PBEsol run on Sn3Ge3N8 (space group P-6), -1% uniaxial strain along [1-100] (remark: doubtful) finished: harmonic mean of the directional hole effective masses = 1.762 m₀
PBE run on N3TaWZr (space group #156) finished: N(E) within ~0.2 eV of EF = 0.455 states/eV per atom
HSE06@PBE run on ordered AlAs0.5Sb0.5 (space group #46) finished: calculated bandgap = 1.1 eV
rSCAN run on VNbSiN (space group R3m), at 6 GPa finished: N(E) within ~0.2 eV of EF = 0.921 states/eV per atom, Fermi velocity averaged over the Fermi surface = 3.018 10⁵ m/s
PBE run on GeMoSi (space group #65), ε_[001] = +1.2%, uniaxial finished: lattice parameter a = 4.635 Å, b lattice parameter = 8.058 Å, c = 4.692 Å, calculated density = 7.455 g/cm^3, mean nearest-neighbor separation = 2.639 Å, shortest Si nearest-neighbour distance = 2.588 Å
HSE06@PBE run on ordered Sn0.5Si0.5Se2 (space group #5) finished: calculated bandgap = 1.8 eV
r2SCAN run on NbO8Rb3 (space group #121), constrained to the K3NbO8 lattice (remark: doubtful) finished: harmonic mean of the directional hole effective masses = 3.522 m₀
PBEsol run on CoNi4Si10 (space group #71), (010)-plane biaxial strain: +2% finished: strain energy per atom = 5.887 meV per atom, mean biaxial stress (tension positive) = 3.583 GPa
MACE-MPA-0+D3(BJ) (machine-learned potential) run on Al2LaO6Y (space group #155), ε_[0001] = -1.6%, uniaxial finished: strain energy per atom = 3.036 meV per atom, uniaxial stress (+ tensile, − compressive) = -5.812 GPa
PBEsol run on Cs2Pt3S2Se2 (space group #42), ε_[100] = +3%, uniaxial finished: harmonic mean of the directional hole effective masses = 1.022 m₀, strain energy per atom = 3.046 meV per atom, uniaxial stress (+ tensile, − compressive) = 1.207 GPa
AM05 run on Pb2SbTaO6 (space group Amm2) finished: calculated bandgap = 0.5 eV
PBEsol run on MoSe6Te2W3, free-standing 2D crystal, uniaxial strain of +2% in the sheet plane, transverse to the shortest primitive vector (remark: doubtful) finished: E_vac − E_CBM = 3.5 eV
HSE06 run on Ba2O6PbTi (space group #99) finished: calculated bandgap = 2.1 eV
PBEsol run on AgAsBr6Cs2 (space group #123) finished: atomic volume = 32 Å³ per atom
PET-OMat-S (machine-learned potential) run on Mo2Ta2W (space group #107), (001)-plane biaxial strain: +1.5% finished: strain energy per atom = 9.324 meV per atom, mean biaxial stress (tension positive) = 5.869 GPa
PBE run on Bi2Ga2S3SeTe2, free-standing 2D crystal (remark: doubtful) finished: VBM depth below vacuum = 5.2 eV